{"compound": "Cu₂AuLa", "space_group": "Cmcm", "method": "optB88-vdW", "remark": "doubtful: it includes the strain energy of another functional's geometry", "energy relative to the Amm2 structure [meV/atom]": -4.01}
{"compound": "GaCuSe₂", "space_group": "P4₂/m", "method": "M06-SX", "calculated band gap [eV]": 3.5, "measured": "GaCuSe2 (chalcopyrite, I-42d): band gap 1.68 eV (300 K)"}
{"compound": "Ca₅P₈", "space_group": "C2/m", "method": "MVS", "calculated band gap [eV]": 1.6}
{"compound": "Ca₆LiNa₂N₃Te₃", "space_group": "C2/m", "method": "DFT (LDA)", "remark": "doubtful: it includes the strain energy of another functional's geometry", "energy of formation [eV/atom]": -1.2}
{"compound": "Al₄In₂N₃P₃", "space_group": "P3m1", "method": "WC", "density of states within about 0.4 eV of the Fermi level [states/eV per atom]": 0.051}
{"compound": "PtPdMnO₆", "space_group": "P3̄1c", "system": "spins ferromagnetic", "method": "r2SCAN+rVV10", "lattice constant a [Å]": 5.225, "lattice constant c [Å]": 8.415, "density [g/cm³]": 7.553, "mean distance to the nearest neighbour [Å]": 1.947}
{"compound": "In₂YAs₃", "space_group": "I4/mmm", "method": "SevenNet-l3i5 (machine-learned potential)", "shear modulus (Hill average) [GPa]": 19.50, "Young's modulus (Hill average) [GPa]": 52.72, "elastic constant C11 [GPa]": 92.81, "elastic constant C12 [GPa]": 50.65, "elastic constant C13 [GPa]": 37.25, "elastic constant C33 [GPa]": 97.51}
{"compound": "InAu₂PdCo", "space_group": "P3m1", "system": "+2% uniaxial strain along [0001]", "method": "DFT-r2SCAN", "density of states within about 0.4 eV of the Fermi level [states/eV per atom]": 0.467, "largest spin moment on one atom [μB]": 2.130, "energy relative to the unstrained cell [meV/atom]": 2.151, "uniaxial stress, positive in tension [GPa]": 1.517}
{"compound": "YPb₂SbO₆", "space_group": "Fm3̄m", "method": "GW (G₀W₀@r2SCAN)", "calculated band gap [eV]": 3.0}
{"compound": "thortveitite-type Sc₂Ge₂O₇", "space_group": "C2/m", "method": "BEEF-vdW", "volume [Å³/atom]": 13}
{"compound": "Mg4SnS2Se3", "space_group": "R-3m", "method": "DFT-r2SCAN", "mean electron mass [m_e]": 0.39}
{"compound": "Al₃NO₇", "space_group": "R3m", "method": "DFT-PBEsol", "bulk modulus [GPa]": 129}
{"compound": "Co2PdPtMn8", "space_group": "C2/m", "method": "DFT-PBEsol", "remark": "doubtful", "energy of formation [eV/atom]": 0.0}
{"compound": "triclinic WCuO₄", "system": "+1% uniaxial strain along [001]", "method": "SOGGA", "density of states within about 0.4 eV of the Fermi level [states/eV per atom]": 0.385, "energy relative to the unstrained cell [meV/atom]": 0.130, "uniaxial stress, positive in tension [GPa]": 0.770}
{"compound": "WNb₂Si₃C₆", "space_group": "P3m1", "method": "PET-OMAD-S (machine-learned potential)", "lowest optical phonon at the zone centre (negative if imaginary) [cm⁻¹]": 23.37}
{"compound": "Ag12In3Au", "space_group": "Im-3m", "method": "PET-OMAD-S (machine-learned potential)", "energy of formation [eV/atom]": 0.0}
{"compound": "AlNbTiC", "space_group": "P6₃mc", "method": "DFT-PBEsol", "density of states within about 0.4 eV of the Fermi level [states/eV per atom]": 0.351, "energy relative to the P-3m1 order with 0% unlike pairs [meV/atom]": -19.92}
{"compound": "Zn₃NaRbO₄", "space_group": "Cm", "method": "DFT-r2SCAN", "density [g/cm³]": 4.946, "mean distance to the nearest neighbour [Å]": 2.069, "lattice constant a [Å]": 11.86, "lattice constant b [Å]": 3.423, "lattice constant c [Å]": 8.368, "β of the conventional cell [°]": 133.2}
{"compound": "Ga₇AsSb₆", "space_group": "I4̄m2", "method": "PET-OMAD-S (machine-learned potential)", "remark": "without LO-TO splitting", "top optical phonon [cm-1]": 234}
{"compound": "AlGa₂InP₄", "space_group": "I4̄", "method": "DFT (LDA)", "calculated band gap [eV]": 1.5}
{"compound": "Re₃Ge", "space_group": "Pm3̄n", "method": "rev-vdW-DF2", "lowest optical phonon at the zone centre (negative if imaginary) [cm⁻¹]": -66.62}
{"compound": "PbMn₂", "space_group": "P6̄2m", "method": "SCAN+rVV10", "net moment [μB/atom]": 2.5}
{"compound": "Al₃VZr₂", "space_group": "R3̄m", "system": "spins alternating (0001) planes", "method": "DFT-PBEsol", "density [g/cm³]": 5.017, "mean distance to the nearest neighbour [Å]": 2.777}
{"compound": "cubic NiSrO₃", "method": "DFT-PBEsol", "remark": "doubtful", "net moment [μB/atom]": 0.3}